Formula, Symmetry, Case, Functional, Remark, Surface energy σ [J/m²]
Nb3Os2Ir3, P42/n, (100) surface, r²SCAN, -, 2.91
Cu3O2(O2), P-1, (011) surface, r2SCAN+U+rVV10, -, 1.13
MgPtSi, Pnma, "(100) face, same facet, different termination", r²SCAN, -, 1.15
CaGd3Tb4N8, Cmmm, (401) face, r²SCAN, -, 1.03
2H-NbS2, P6_3/mmc, (0001) face, r²SCAN, -, 0.05
SnSe2, P-1, (001) face, r2SCAN+rVV10, -, 0.26
TiGeO4, P2/c, (010) face, r²SCAN, -, 1.11
PtCu2Au5, P4/mmm, (111) face, r²SCAN, -, 1.22
MgAl3SnN5, C222_1, (111) face, r²SCAN, may be polar, 2.33
Li2TeCl6, P-31m, (11-23) face, r2SCAN+rVV10, -, 0.20
CuIn17Sb6S36, Pm, (20-1) surface, r²SCAN, may be polar, 0.27
Li2P2Se6, C2/m, (110) surface, r2SCAN+rVV10, perhaps lowered by a distortion, 0.24
Ca2NiSi3, Fddd, "(012) surface, no spin", GGA-PBEsol, -, 1.22
MgTiTa2N4, P-3m1, (01-13) face, r²SCAN, -, 2.20
Cd15Zn16HfSiTe31, Cm, (100) face, r²SCAN, -, 0.28
TiTaW2, Fm-3m, (110) face, r²SCAN, -, 2.81
Nb2SiC, P6_3/mmc, (10-12) face, r²SCAN, -, 2.40
Lu2FeIr5B2, P4/mbm, (111) face, r²SCAN, -, 2.37
ZrPtSi, F-43m, (100) face, r²SCAN, -, 2.03
CsLaCu2OI4, P2/m, (001) face, GGA-PBEsol, -, 0.03
Pb2Sn7Te10, P4/mmm, (001) surface, r2SCAN+rVV10, perhaps lowered by a distortion, 0.34
Sr6Hf4Ti5O24, Cm, (021) surface, r²SCAN, -, 1.24
Ba2CaSeO6, Fm-3m, (111) surface, r²SCAN, -, 1.24
Rb3AlO3, P-1, (100) surface, r²SCAN, -, 0.26